Al0.6875Ga0.3125N/Al0.875Ga0.125N on GaN(0001); HSE06 + SOC; conduction band offset E_c(Al₀.₈₇₅Ga₀.₁₂₅N) − E_c(Al₀.₆₈₇₅Ga₀.₃₁₂₅N): 0.296 eV; calculated E_g(Al₀.₆₈₇₅Ga₀.₃₁₂₅N): 4.45 eV; calculated E_g(Al₀.₈₇₅Ga₀.₁₂₅N): 4.80 eV
Ga₀.₄₃₇₅In₀.₅₆₂₅As/Al₀.₂₅In₀.₇₅As, coherently strained to (001)-oriented InP; HSE06 + SOC; conduction band offset E_c(Al0.25In0.75As) − E_c(Ga0.4375In0.5625As): 0.199 eV; valence band offset E_v(Ga0.4375In0.5625As) − E_v(Al0.25In0.75As): 0.0787 eV; calculated E_g(Ga0.4375In0.5625As): 0.601 eV; calculated E_g(Al0.25In0.75As): 0.878 eV